Simulation summary

According to DFT (r2SCAN), PbZn4S3Se2 (space group Imm2) has a cell volume per atom of 23 Å^3/atom.
At the hybrid DFT (HSE06) level, Nb2AuAl (space group I4/mmm) shows a cell volume per atom of 17 Å^3/atom.
According to DFT (r2SCAN), Ni3Au3Ga2 (space group Pmmm) has a cell volume per atom of 14 Å^3/atom.
At the rVV10 level, C6Al2Cl10N2Se4 (space group P-1) shows a cell volume per atom of 23 Å^3/atom.